First-principles data

Calculations on the reaction [C2H3O2]* + CoCp2 → C5H5* + [C2H3O2]Co(C5H5) (CoCp2 = bis(cyclopentadienyl)cobalt) at a full inhibitor layer of acetic acid (bound by AcOH + OH* → C2H3O2* + H2O; 3.4 per nm²), less one molecule per cell, on amorphous SiO2 with 4.1 OH per nm² (1.45 nm² cell, gas at 10 Pa) with transition-state theory on optB88-vdW//r2SCAN+rVV10 (remark: not checked against measurements; a higher saddle may lie on the way; from a constrained structure, not a true saddle; one patch of a glass that a learned potential made; the slab has a lower form; with estimated vibrations) yield a log10 of the surface reaction rate constant relative to the adsorbed state, k in s⁻¹, T = 250 °C of -7.7. With transition-state theory on ωB97M-V//r2SCAN+rVV10, we obtain for the reaction HfCl4 → HfCl3* + Cl* at a full inhibitor layer of butanethiol (bound by BuSH + OH* → C4H9S* + H2O; 3.3 per nm²) on a-HfO2 (6.7 OH/nm²) (1.19 nm² cell, gas at 10 Pa) (remark: not checked against measurements; an unconfirmed saddle; one patch of a glass that a learned potential made; with estimated vibrations) a log10 of the surface reaction rate constant relative to the adsorbed state, k in s⁻¹, T = 250 °C of 5.8. With transition-state theory on optB88-vdW//r2SCAN+rVV10, we obtain for the reaction Hf(NMe2)4 → Hf(NMe2)3* + NMe2* (Hf(NMe2)4 = tetrakis(dimethylamido)hafnium) at a full inhibitor layer of iodoethane (bound by EtI → C2H4* + I* + ½ H2; 2.7 per nm²), less one molecule per cell, on clean W(110) (1.48 nm² cell, gas at 10 Pa) (remark: not checked against measurements; from a constrained structure, not a true saddle; the inhibitors move aside, over an unknown barrier; the reference layer relaxed to a lower form; with estimated vibrations) a log10 of the surface reaction rate constant relative to the adsorbed state, k in s⁻¹, T = 250 °C of -0.7. With transition-state theory on optB88-vdW//r2SCAN+rVV10, we obtain for the reaction O-H* + MoO2Cl2 → O-MoOCl2(OH)* on hydroxylated monoclinic ZrO2(-111), with 4.5 bridging OH per nm² (1.33 nm² cell, gas at 10 Pa) (remark: r2SCAN+rVV10 missed its lab check on sticking probabilities; includes a rearrangement of the surface; with estimated vibrations) a log10 of the surface reaction rate constant relative to the adsorbed state, k in s⁻¹, T = 250 °C of 1.6. Calculations on the reaction O-[C3H9Si]* + Ru(EtCp)2 → O-Ru(EtCp)* + [C3H9Si]EtCp (Ru(EtCp)2 = bis(ethylcyclopentadienyl)ruthenium) at a full inhibitor layer of (dimethylamino)trimethylsilane (bound by SiMe3(NMe2) + H* → SiC3H9* + C2H7N; 2.0 per nm²), less one molecule per cell, on OH- and NH-terminated β-Si3N4(0001) (6.0 OH/nm², 6.0 NH/nm²) (1.50 nm² cell, gas at 10 Pa) with transition-state theory on rev-vdW-DF2//r2SCAN+rVV10 (remark: not checked against measurements; from a constrained structure, not a true saddle; the slab has a lower form; with estimated vibrations) yield a log10 of the surface reaction rate constant relative to the adsorbed state, k in s⁻¹, T = 250 °C of -41.6. Calculations on the reaction [C4H9S]* + RuCp2 → C5H5* + [C4H9S]Ru(C5H5) (RuCp2 = bis(cyclopentadienyl)ruthenium) at a full inhibitor layer of butanethiol (bound by BuSH → C4H9S* + ½ H2; 5.7 per nm²), less one molecule per cell, on clean Ru(0001) (1.57 nm² cell, gas at 10 Pa) with transition-state theory on optB88-vdW//r2SCAN+rVV10 (remark: not checked against measurements; from a constrained structure, not a true saddle; includes a rearrangement of the surface; the top may be a constrained point on the way into the layer; with estimated vibrations) yield a log10 of the surface reaction rate constant relative to the adsorbed state, k in s⁻¹, T = 250 °C of -12.2. Calculations on the reaction O-[C5H15N2Si]* + MoO2Cl2 → O-MoO2Cl* + [C5H15N2Si]Cl at a full inhibitor layer of tris(dimethylamino)(methyl)silane (bound by SiMe(NMe2)3 + H* → SiC5H15N2* + C2H7N; 1.8 per nm²), less one molecule per cell, on a-Al2O3 (7.2 OH/nm²) (1.11 nm² cell, gas at 10 Pa) with transition-state theory on optB88-vdW//r2SCAN+rVV10 (remark: not checked against measurements; an unconfirmed saddle; one patch of a glass that a learned potential made; the slab has a lower form; with estimated vibrations) yield a log10 of the surface reaction rate constant relative to the adsorbed state, k in s⁻¹, T = 400 °C of 4.6. Calculations on the reaction Si-H* + SiH4 → Si-SiH3* + H2 on Si(100)-(2×1), with one H on each dimer atom (1.18 nm² cell, gas at 10 Pa) with transition-state theory on rev-vdW-DF2//r2SCAN+rVV10 (remark: this method missed its lab check on sticking probabilities; with estimated vibrations) yield a log10 of the surface reaction rate constant relative to the adsorbed state, k in s⁻¹, T = 250 °C of -11.1. With transition-state theory on optB88-vdW//r2SCAN+rVV10, we obtain for the reaction Ru(EtCp)2 → Ru(EtCp)* + EtCp* (Ru(EtCp)2 = bis(ethylcyclopentadienyl)ruthenium) at a full inhibitor layer of pyrrole (bound by pyrrole → C4H4N* + ½ H2; 4.0 per nm²) on bare Cu(111) (1.48 nm² cell, gas at 10 Pa) (remark: not checked against measurements; from a constrained structure, not a true saddle; the inhibitors move aside, over an unknown barrier; with estimated vibrations) a log10 of the surface reaction rate constant relative to the adsorbed state, k in s⁻¹, T = 250 °C of -20.6. With transition-state theory on optB88-vdW//r2SCAN+rVV10, we obtain for the reaction MoO2Cl2 → MoO2Cl* + Cl* at a full inhibitor layer of acetylacetone (enol) (bound by Hacac → C5H7O2* + ½ H2; 3.3 per nm²), less one molecule per cell, on clean Mo(110) (1.54 nm² cell, gas at 10 Pa) (remark: not checked against measurements; from a constrained structure, not a true saddle; its electronic state is in doubt; with estimated vibrations) a log10 of the surface reaction rate constant relative to the adsorbed state, k in s⁻¹, T = 400 °C of 7.7. Calculations on the reaction EtOH → OEt* + H* (by O-H scission; EtOH = ethanol) on a-TiO2 (4.1 OH/nm²) (1.46 nm² cell, gas at 10 Pa) with transition-state theory on optB88-vdW//r2SCAN+rVV10 (remark: r2SCAN+rVV10 missed its lab check on sticking probabilities; one patch of a glass that a learned potential made; the saddle may be that of another motion; with estimated vibrations) yield a log10 of the surface reaction rate constant relative to the adsorbed state, k in s⁻¹, T = 250 °C of 9.1. With transition-state theory on rev-vdW-DF2//r2SCAN+rVV10, we obtain for the reaction [C5H7O2]* + MoCl5 → Cl* + [C5H7O2]MoCl4* at a full inhibitor layer of acetylacetone (enol) (bound by Hacac + OH* → C5H7O2* + H2O; 2.8 per nm²) on wurtzite CoO(0001) with 5.7 bridging OH per nm² (a model of native cobalt oxide) (1.40 nm² cell, gas at 10 Pa) (remark: not checked against measurements; from a constrained structure, not a true saddle; its electronic state is in doubt; this method nearly closes the oxide's gap; with estimated vibrations) a log10 of the surface reaction rate constant relative to the adsorbed state, k in s⁻¹, T = 400 °C of -5.8. With transition-state theory on HSE06-D3(BJ)//r2SCAN+rVV10, we obtain for the reaction Ru(tmm)(CO)3 → Ru(tmm)(CO)2* + CO (Ru(tmm)(CO)3 = tricarbonyl(trimethylenemethane)ruthenium) at a full inhibitor layer of acetic acid (bound by AcOH + OH* → C2H3O2* + H2O; 3.4 per nm²), less one molecule per cell, on native oxide of tungsten, modeled as amorphous WO3 with 4.1 OH per nm² (1.46 nm² cell, gas at 10 Pa) (remark: not checked against measurements; from a constrained structure, not a true saddle; one patch of a glass that a learned potential made; with estimated vibrations) a log10 of the surface reaction rate constant relative to the adsorbed state, k in s⁻¹, T = 250 °C of -6.8.